Simulation summary

RbNaTcO4 (I-4) by r²SCAN shifted to the HSE06 gap -> real part of the refractive index at 589 nm with the electric field perpendicular to c 1.65, real part of the refractive index for E ∥ c at 589 nm 1.63
YNi2GaSi (P4/nmm) by DFT (r2SCAN) -> volume per atom 15 A^3/atom
Rb3AuGe4 (Pmmn) by DFT (r2SCAN) -> per-atom electron population of the occupied Rb(4p) states 6.0, occupied Rb 4p band center relative to the valence band maximum -12.14 eV, per-atom electron population of the occupied Au(5d) states 9.7, occupied Au 5d band center relative to the valence band maximum -4.08 eV, per-atom electron population of the occupied Ge(4s) states 1.6, occupied Ge 4s band center relative to the valence band maximum -7.16 eV
Sr8Ca3 (C2/m) by DFT (r2SCAN) -> Fermi-level density of states 0.90 per eV per atom
SrCa2Pd7Pt2 (R-3m) by DFT (r2SCAN) -> strontium 4d density of states at the Fermi energy per eV per strontium atom 0.21, calcium 3d density of states at the Fermi energy per eV per calcium atom 0.12, palladium 4d density of states at the Fermi energy per eV per palladium atom 0.88, platinum 5d density of states at the Fermi energy per eV per platinum atom 1.23
RbNaTlSb (R3m) by r²SCAN+rVV10 shifted to the HSE06 gap -> long-wavelength index of refraction 3.23, ε_inf 10.4, 589 nm refractive index 4.07, optical anisotropy Δn in the long-wavelength limit 0.421, Δn at 589 nm 1.859, direct absorption onset at α = 1 μm⁻¹ 1.36 eV
Sr3SbAs (Pmmn) by r²SCAN+rVV10 -> effective hole mass parallel to b 0.37 m_0, hole effective mass along the a axis 1.8 m_0, hole eff. mass (c direction) 9.4 m_0
C3H10Cl2N2Pd (Pbcm) by r²SCAN+rVV10 -> energy above the convex hull 131 meV atom⁻¹, cohesive energy Ec 3.88 eV per atom, mass density 2.32 g cm⁻³